DFT results

We ran CCSD(T)//PBE0-D3(BJ) on the gas-phase reaction cyclo[CH(CH(CH3)2)CH2CH2CH(CH3)CH2CH2] → cyclo[CH(CH3)CH2CH2CH(CHCH3)CH2CH2] + CH3 (remark: not checked against measurements) and found that its enthalpy change for the reaction at 298 K is 358.3 kJ mol⁻¹.

When the gas-phase reaction Ni(MeCp)2 + HF → Ni(MeCp)F + MeCpH is calculated with ωB97M-V//PBE0-D3(BJ) (remark: not checked against measurements; unsure, as CCSD(T) disagrees), the ΔH(298 K) of reaction is 54.9 kJ mol⁻¹, the Gibbs free energy of reaction at 298 K and 1 bar is 42 kJ mol⁻¹, the Gibbs free energy of reaction at 500 K and 1 bar is 33 kJ mol⁻¹ and the Gibbs free energy of reaction at 700 K and 1 bar is 26 kJ mol⁻¹.

When the gas-phase reaction SiMe2(NMe2)2 + NH3 → SiMe2(NH2)(NMe2) + HNMe2 is calculated with ωB97M(2)//PBE0-D3(BJ) (remark: not checked against measurements), the ΔH(298 K) of reaction is 4.1 kJ mol⁻¹.

When the gas-phase reaction Ir(acac)(cod) → Ir(acac) + cod (acac: acetylacetonate, cod: 1,5-cyclooctadiene) is calculated with PBE0-D3(BJ) (remark: not checked against measurements), the enthalpy change for the reaction at 298 K is 491.6 kJ mol⁻¹ and the ΔS_reaction (T = 298 K, P = 1 bar) is 214 J/(mol K).

We ran ωB97M-V//PBE0-D3(BJ) on the gas-phase reaction PH2(OMe) → PH3 + HCHO (remark: not checked against measurements) and found that its ΔH(298 K) of reaction is 84.1 kJ mol⁻¹, its Gibbs free energy of reaction at 298 K and 1 bar is 41 kJ mol⁻¹, its Gibbs free energy of reaction at 500 K and 1 bar is 11 kJ mol⁻¹ and its Gibbs free energy of reaction at 700 K and 1 bar is -18 kJ mol⁻¹.

When the gas-phase reaction Bi(OMe)3 + NH3 → Bi(NH2)(OMe)2 + MeOH is calculated with r2SCAN-D4//PBE0-D3(BJ) (remark: not checked against measurements), the ΔH(298 K) of reaction is 35.7 kJ mol⁻¹.

When the gas-phase insertion TaCl5 + SiCl2 → Ta(SiCl3)Cl4 is calculated with r2SCAN-D4//ωB97X-D3(BJ) (remark: the same calculation in ωB97M-V missed its lab check on transition metals' reaction enthalpies), the molar reaction enthalpy Δ_rH at T = 298 K is -117.7 kJ mol⁻¹.

We ran PW6B95-D3(BJ)//ωB97X-D3(BJ) on the bimolecular oxidative-addition reaction between PtCl2(CO)(g) and N2H4(g) producing Pt(NH2)2Cl2(CO)(g) (remark: the same calculation in ωB97M-V missed its lab check on transition metals' reaction enthalpies) and found that its molar reaction enthalpy Δ_rH at T = 298 K is -22.9 kJ mol⁻¹.

We ran ωB97M-V//ωB97X-D3(BJ) on the gas-phase reaction NiCl2 + N2H4 → Ni(NH2NH)Cl + HCl (remark: this method missed its lab check on transition metals' reaction enthalpies; a ground state's spin is unsure) and found that its molar reaction enthalpy Δ_rH at T = 298 K is 49.9 kJ mol⁻¹, its reaction free energy ΔG at 100 °C and 1 bar is 46.4 kJ mol⁻¹, its reaction free energy ΔG at 200 °C and 1 bar is 45.0 kJ mol⁻¹, its reaction free energy ΔG at 300 °C and 1 bar is 43.4 kJ mol⁻¹ and its reaction free energy ΔG at 400 °C and 1 bar is 41.7 kJ mol⁻¹.

When the gas-phase formation of Ir(SiH3)Cl2 and HCl from IrCl3 and SiH4 by silylation is calculated with CCSD(T)//ωB97X-D3(BJ) (remark: not checked against measurements; a large T1 diagnostic; strong spin-orbit coupling is left out), the molar reaction enthalpy Δ_rH at T = 298 K is -88.9 kJ mol⁻¹.

We ran r2SCAN-D4//PBE0-D3(BJ) on the gas-phase reaction Al(CH3CH(CH2)CH3)2(MeCp) → Al(MeCp) + CH3CH(CH3)CH2CH2CH(CH3)CH3 (remark: not checked against measurements) and found that its enthalpy change for the reaction at 298 K is 48.7 kJ mol⁻¹.

When the gas-phase reaction Ir(CH2CHCH2)(CO)3 → Ir(CH2CHCH2)(CO)2 + CO is calculated with CCSD(T)//PBE0-D3(BJ) (remark: not checked against measurements), the enthalpy change for the reaction at 298 K is 61.7 kJ mol⁻¹.

When the gas-phase reaction V(tBu)4 → VH(tBu)3 + Me2C=CH2 is calculated with PBE0-D3(BJ) (remark: not checked against measurements), the ΔH(298 K) of reaction is 87.5 kJ mol⁻¹ and the entropy of reaction, ΔS_rxn (T = 298 K, P = 1 bar) is 199 J/(mol K).

We ran CCSD(T)//ωB97X-D3(BJ) on the vapor-phase conversion of MoF6 and AlH(CH3)2 into MoHF5 and Al(CH3)2F by exchange of ligands (remark: not checked against measurements) and found that its molar reaction enthalpy Δ_rH at T = 298 K is -88.7 kJ mol⁻¹.

We ran PBE0-D3(BJ)//ωB97X-D3(BJ) on the gas-phase ligand exchange SiH2I2 + SiH2Cl2 → SiHClI2 + SiH3Cl (remark: not checked against measurements) and found that its molar reaction enthalpy Δ_rH at T = 298 K is 5.7 kJ mol⁻¹.

When the gas-phase reaction BCl2(NHMe) → BHCl2 + HN=CH2 is calculated with CCSD(T)//PBE0-D3(BJ) (remark: not checked against measurements), the ΔH(298 K) of reaction is 235.8 kJ mol⁻¹.